crystal; symmetry; method; result
La3SbN; Cmmm; r2SCAN+rVV10; "nearest neighbours (La–N) 2.44 Å; nearest neighbours (La–Sb) 3.40 Å"
Ca5NbN5; Pbcm; r²SCAN; "nearest neighbours (Nb–N) 1.93 Å; nearest neighbours (Ca–N) 2.38 Å"
Y2Pt4Ga3Al; P-4m2; r²SCAN; "nearest neighbours (Pt–Ga) 2.46 Å; nearest neighbours (Pt–Al) 2.54 Å; nearest neighbours (Y–Pt) 3.14 Å"
Mg10Ag3Au3; P-62m; r²SCAN; "nearest neighbours (Mg–Au) 2.75 Å; nearest neighbours (Mg–Mg) 2.75 Å; nearest neighbours (Mg–Ag) 2.78 Å"
TiTaW2; F-43m; r²SCAN; "nearest neighbours (Ta–W) 2.77 Å; nearest neighbours (Ti–Ta) 2.77 Å; nearest neighbours (W–W) 2.77 Å"
CsBiMgBr6; P312; r2SCAN+rVV10; "nearest neighbours (Mg–Br) 2.68 Å; nearest neighbours (Bi–Br) 2.86 Å; nearest neighbours (Cs–Br) 3.56 Å"
Tl3PmHo2Se6; C2/m; r2SCAN+rVV10; "nearest neighbours (Ho–Se) 2.85 Å; nearest neighbours (Pm–Se) 2.92 Å; nearest neighbours (Tl–Se) 3.25 Å"
Zr2NiCu3Al2; P3m1; r²SCAN; "nearest neighbours (Ni–Al) 2.48 Å; nearest neighbours (Cu–Al) 2.50 Å; nearest neighbours (Zr–Ni) 2.60 Å; nearest neighbours (Zr–Cu) 2.64 Å"
Ho4Si2O7S3; I41/amd; r²SCAN; "nearest neighbours (Si–O) 1.62 Å; nearest neighbours (Ho–O) 2.26 Å; nearest neighbours (Ho–S) 2.75 Å"
KBeP; Pnma; r²SCAN; "nearest neighbours (Be–P) 2.11 Å; nearest neighbours (K–Be) 3.23 Å"
Fe2HfAl; P4/mmm; r²SCAN; "nearest neighbours (Fe–Al) 2.65 Å; nearest neighbours (Fe–Hf) 2.65 Å"
Ca3Pd2Pt7; R-3m; r²SCAN; "nearest neighbours (Pt–Pt) 2.66 Å; nearest neighbours (Pd–Pt) 2.70 Å; nearest neighbours (Ca–Pt) 3.06 Å; nearest neighbours (Ca–Pd) 3.10 Å"
NaLi2NpBr8; P-1; r2SCAN+U; "nearest neighbours (Li–Br) 2.47 Å; nearest neighbours (Np–Br) 2.67 Å; nearest neighbours (Na–Br) 2.89 Å"
Rb3BiCd2O6; C2/m; r²SCAN; "nearest neighbours (Bi–O) 2.15 Å; nearest neighbours (Cd–O) 2.36 Å; nearest neighbours (Rb–O) 2.80 Å"
Ca2CoIrO6; P-1; r2SCAN+U; "nearest neighbours (Ir–O) 1.92 Å; nearest neighbours (Co–O) 2.05 Å; nearest neighbours (Ca–O) 2.29 Å"
Ti3ZnCN; P-3m1; r²SCAN; "nearest neighbours (Ti–N) 2.04 Å; nearest neighbours (Ti–C) 2.06 Å; nearest neighbours (Ti–Zn) 2.82 Å"
Mg6AuZn5; P2/m; r²SCAN; "nearest neighbours (Mg–Au) 2.80 Å; nearest neighbours (Mg–Zn) 2.80 Å"
CoIn6Sn2; P-62m; r²SCAN; "nearest neighbours (Co–In) 2.72 Å; nearest neighbours (In–Sn) 3.03 Å"
RuSi; P21/c; r²SCAN; nearest neighbours (Ru–Si) 2.42 Å
Sr5Sn2Bi6; Pbam; r2SCAN+rVV10; "nearest neighbours (Sn–Bi) 2.94 Å; nearest neighbours (Sr–Bi) 3.39 Å"
Ca2MgNi4Ge3; P-4m2; r²SCAN; "nearest neighbours (Ni–Ge) 2.34 Å; nearest neighbours (Mg–Ni) 2.48 Å; nearest neighbours (Ca–Ni) 3.11 Å"
SrZr(AsO4)2; P-3m1; r²SCAN; "nearest neighbours (As–O) 1.65 Å; nearest neighbours (Zr–O) 2.07 Å; nearest neighbours (Sr–O) 2.70 Å"
Sr2Re6S11; R-3c; r²SCAN; "nearest neighbours (Re–S) 2.38 Å; nearest neighbours (Sr–S) 3.02 Å"
MgVNi2; P4/mmm; r²SCAN; "nearest neighbours (V–Ni) 2.43 Å; nearest neighbours (Mg–Ni) 2.76 Å"
Zr3RhAu2Zn3; P-62m; r²SCAN; "nearest neighbours (Rh–Zn) 2.68 Å; nearest neighbours (Au–Zn) 2.70 Å; nearest neighbours (Zr–Rh) 2.75 Å"
C9H8Br2O; P21/c; r2SCAN+rVV10; "nearest neighbours (H–O) 0.99 Å; nearest neighbours (C–H) 1.08 Å; nearest neighbours (C–C) 1.38 Å; nearest neighbours (C–Br) 1.90 Å"
C18H17N3O; P21; r2SCAN+rVV10; "nearest neighbours (H–N) 1.01 Å; nearest neighbours (C–H) 1.08 Å; nearest neighbours (C–O) 1.24 Å; nearest neighbours (C–N) 1.29 Å; nearest neighbours (C–C) 1.38 Å"
Cs2SbCl6; I41/amd; r2SCAN+rVV10; "nearest neighbours (Sb–Cl) 2.43 Å; nearest neighbours (Cs–Cl) 3.53 Å"
YAsO3; R-3; r2SCAN+rVV10; "nearest neighbours (As–O) 1.79 Å; nearest neighbours (Y–O) 2.16 Å"
La8IrAs3Te4; R-3m; r2SCAN+rVV10; "nearest neighbours (La–Ir) 2.94 Å; nearest neighbours (La–As) 3.05 Å; nearest neighbours (La–Te) 3.27 Å"
Sc2Pt6Al15; Cmcm; r²SCAN; "nearest neighbours (Pt–Al) 2.47 Å; nearest neighbours (Sc–Al) 3.00 Å"
K3SmTb2Te6; C2/m; r2SCAN+rVV10; "nearest neighbours (Tb–Te) 3.10 Å; nearest neighbours (Sm–Te) 3.14 Å; nearest neighbours (K–Te) 3.46 Å"